Simulation summary

When IrPtRu2Ni4Si4 (I4mm) is calculated with vdW-DF-C09 (remark: doubtful: it includes the strain energy of another functional's geometry), the mixing energy relative to PtRuNi2Si2 and IrRuNi2Si2 in the P4mm structure is -1.782 meV per atom.